Computed values

DFT-PBEsol gives the (010) surface of Ca2MgPd2 (Immm) (11.7 Å film) a work function of 3.34 eV.